Computed values

At the DD-PBE0 on HSE06 geometries level, a nearest-neighbor Li_Ga–P_N pair in wurtzite GaN (charge +1, spin 1/2, about C1 symmetry, nucleus: Ga with 3 N at 1.88 to 1.90 Å, 2.94 Å from the atom with the most spin) (remark: this charge is never the stable one; the isotropic part lacks core polarization) shows an isotropic ⁶⁹Ga hyperfine coupling a of -1.75 MHz and an axial ⁶⁹Ga hyperfine coupling b (A∥ = a + 2b) of 7.44 MHz.